DFT results

ωB97M-V//r²SCAN+rVV10 gives the ligand transfer F* + SiHCl(CH3)2 → Cl* + SiHF(CH3)2, which hands Cl to a top Ga atom (originally bonded to 3 F and 2 O) on fluorinated β-Ga2O3 (010) surface with an F coverage of 11.6 nm⁻² (1.37 nm² supercell) (remark: not checked against measurements; the surface is metastable, as it has a lower form) a lowest bound-state energy found, referenced to the separated reactants of -1.94 eV.